Calculations on rutile titanium dioxide with GFN1-xTB (tight binding) yield a relative energy vs. the P6422 polymorph of -120.0 meV atom⁻¹.

With MACE-MPA-0 (machine-learned potential), we obtain for alpha-cristobalite silica a relative energy vs. the P6422 polymorph of -12.19 meV atom⁻¹.